Computed values

Zr₃Mn₃Sn₂Si [#189]
functional: r2SCAN
volume: 18.9 Å³/atom

Y₂ZrC₂ [#164]
functional: r2SCAN
volume: 18.7 Å³/atom